Calculated properties

formula	case	method	remark	electric quadrupole coupling constant C_Q of the ²H nucleus [MHz]	η<sub>Q</sub>
amorphous InGaZnO<sub>4</sub>	H atom (neighbours Ga at 1.64 Å (which has 3 O), Zn at 1.86 Å (2 O); nearest O at 2.53 and 2.73 Å) at an O vacancy holding one H (charge -1; as H on metal; the missing O was bonded to 1 In, 2 Ga and 1 Zn; nearest metals Zn at 1.8 Å, Ga at 2.2 Å, Ga at 2.4 Å, In at 2.5 Å and Ga at 2.9 Å)	HSE06 on r²SCAN geometries	such values missed their lab check, which had only other elements; a learned potential made the glass; it may ionize in a larger cell; metals trap two of the electrons, and in HSE06 such forms are almost never as stable as charge +1; includes a lasting rearrangement of the glass	0.053	0.36